[DFT-r2SCAN] amorphous In-Zn oxide (In:Zn = 1:1), In atom (bonded to 5 O; 2.73 Å from the defect) at interstitial H (charge +1; as a hydroxyl; nearest metals Zn at 2.4 Å, In at 2.5 Å, Zn at 2.6 Å, In at 2.6 Å and In at 2.7 Å) (remark: such values missed their lab check, which had only other elements; a learned potential made the glass): quadrupole coupling C_Q of ¹¹⁵In = 178 MHz, field-gradient asymmetry η = 0.35
[LAK on r2SCAN geometries] In-Ga-Zn oxide (amorphous, 1:2:1 metal atomic ratio), In atom (neighbours O at 2.06, 2.12, 2.18, 2.31 and 2.63 Å; H at 1.76 Å; nearest metal Ga at 3.12 Å; 1.76 Å from the defect) at an O vacancy holding two H (charge +2; as one H on metal and a hydroxyl; the missing O was bonded to 2 In, 1 Ga and 1 Zn; nearest metals Zn at 2.0 Å, Ga at 2.1 Å, In at 2.5 Å, In at 2.9 Å and Ga at 3.2 Å) (remark: such values missed their lab check, which had only other elements; a learned potential made the glass): quadrupole coupling C_Q of ¹¹⁵In = -345 MHz, field-gradient asymmetry η = 0.46
[LAK on r2SCAN geometries] amorphous InGaZnO4 of low density (5.53 g/cm³), In atom (bonded to 5 O; 3.68 Å from the defect) at interstitial H (charge -1; as H on metal; nearest metals Zn at 1.8 Å, In at 1.9 Å, Zn at 2.5 Å, Ga at 2.8 Å and In at 3.1 Å) (remark: such values missed their lab check, which had only other elements; a learned potential made the glass; usually not the lowest form at this charge; the sign means little, as η is near 1): quadrupole coupling C_Q of ¹¹⁵In = -119 MHz
[DFT-r2SCAN] In-Ga-Zn oxide (amorphous, 3:1:1 metal atomic ratio), In atom (bonded to 6 O at 2.11 to 2.47 Å), pristine, quenched model 3 (remark: such values missed their lab check, which had only other elements; a learned potential made the glass): quadrupole coupling C_Q of ¹¹⁵In = 323 MHz, field-gradient asymmetry η = 0.41
[r2SCAN with semicore states] amorphous In-Ga-Zn oxide (In:Ga:Zn = 2:2:1), In atom (bonded to 6 O at 2.09 to 2.30 Å), defect-free, quenched sample 8 (remark: such values missed their lab check, which had only other elements; a learned potential made the glass): quadrupole coupling C_Q of ¹¹⁵In = -192 MHz
[DFT-r2SCAN] amorphous In-Ga-Zn oxide (In:Ga:Zn = 4:1:1), In atom (bonded to 5 O at 2.04 to 2.21 Å), defect-free, quenched sample 1 (remark: such values missed their lab check, which had only other elements; a learned potential made the glass): quadrupole coupling C_Q of ¹¹⁵In = 125 MHz, field-gradient asymmetry η = 0.78
[HSE06 on r2SCAN geometries] amorphous In-Ga-Zn oxide (In:Ga:Zn = 5:1:6), In atom (bonded to 6 O; 3.20 Å from the defect) at interstitial H (charge +1; as a hydroxyl; nearest metals Zn at 2.3 Å, Zn at 2.5 Å, In at 2.5 Å, In at 2.7 Å and In at 2.9 Å) (remark: such values missed their lab check, which had only other elements; a learned potential made the glass): quadrupole coupling C_Q of ¹¹⁵In = 256 MHz
[HSE06 on r2SCAN geometries] In-Ga-Zn oxide (amorphous, 4:2:3 metal atomic ratio), In atom (bonded to 6 O at 2.09 to 2.25 Å) (the higher in coupling of 2 such), pristine, quenched model 2 (remark: such values missed their lab check, which had only other elements; a learned potential made the glass; the sign means little, as η is near 1): quadrupole coupling C_Q of ¹¹⁵In = 208 MHz